HSE06 gives As on Zr's site in monoclinic ZrO2 [P21/c] (charge -2, spin 1/2, about C1 symmetry, nucleus: Zr with 7 O at 2.06 to 2.28 Å, 3.16 Å from the atom with the most spin) (remark: this charge is never the stable one; the isotropic part is numerically unsure by about 3 MHz; the isotropic part lacks core polarization) an isotropic hyperfine parameter a for zirconium-91 of 5.23 MHz.